[HISS] LuGaSn2 (P4/nmm): density of states within about 0.2 eV of the Fermi level = 0.295 states/eV per atom
[DFT-PBEsol] LiGe2 (R-3m): lowest optical phonon at the zone centre (negative if imaginary) = 171.2 cm⁻¹
[r²SCANh] Ag3SnF7 (R3m): onset of strong absorption (10 per μm) = 4.190 eV, reflectance at 589 nm = 7.240 %, refractive index at 589 nm = 1.736, extinction coefficient at 589 nm = 0.003, refractive index at 193 nm = 1.569, extinction coefficient at 193 nm = 0.287
[PBEsol+DMFT] BiRuO3 (Pm-3m): largest lasting moment of a d shell in the paramagnet = 0.551 μB, largest instantaneous moment of a d shell = 1.391 μB, mass enhancement of the quasiparticles = 1.756
[DFT-PBEsol] CsAuBr2 (P4/nmm): energy of formation = -0.96 eV per atom
[DFT-PBEsol] antifluorite Mg2Ge (Fm-3m), under biaxial strain of +1% in the (111) plane (remark: doubtful: the gap is so narrow that the bands may be crossed or inverted): computed band gap = 0.03 eV [observed: unstrained Mg2Ge (Fm-3m): band gap = 0.53 eV (300 K, indirect)]
[r²SCAN+rVV10] CoPtBr6 (C2/m), spins ferromagnetic: energy of formation = -0.66 eV per atom
[rev-vdW-DF2] Hf2ZrNbS8 (P3m1), at 8 GPa: volume = 18.6 Å³ per atom